* Li4TaBiNb2O12 (space group R3): GGA-PBE (remark: doubtful: it includes the strain energy of another functional's geometry) energy of mixing ΔE_mix (reference states: Li2TaNbO6 and Li2BiNbO6, both in space group R3) 3.161 meV atom⁻¹